Formula & Case & Theory & Remark & High-pressure-limit log₁₀(reaction efficiency per collision) at 100 °C & High-pressure-limit log₁₀(reaction efficiency per collision) at 200 °C & High-pressure-limit log₁₀(reaction efficiency per collision) at 300 °C & High-pressure-limit log₁₀(reaction efficiency per collision) at 400 °C \\
\hline
gas-phase ligand exchange Cu(hfac)(vtms) + BH3 → CuH(vtms) + BH2OC(CF3)(CHC(CF3)(O)) & hfac: hexafluoroacetylacetonate, vtms: vinyltrimethylsilane, SiC5H12 & transition-state theory with Eckart tunneling on ωB97M-V//ωB97X-D3(BJ) & not checked against measurements; overstated, as the saddle lies below the reactants & -1.4 & -0.7 & -0.9 & -1.4 \\
metathesis reaction WH(O)F3 + SiH4 → WH2(O)F2 + SiH3F in the gas phase & - & transition-state theory with Eckart tunneling on ωB97M-V//ωB97X-D3(BJ) (ωB97X-V for some structures) & not checked against measurements; part of the path wasn't followed, so the barrier may be higher & -14.3 & -12.2 & -10.8 & -9.8 \\